With HSE06, we obtain for an O vacancy with added 2 H near the interface of amorphous HfO2 on amorphous InGaZn4O7 (0.6 Å into the amorphous InGaZn4O7 from interface 1) (remark: one site in one model; one charge is only metastable; this method missed its lab check) a transition level above valence band of amorphous InGaZn4O7 (+2/+1) of 4.77 eV.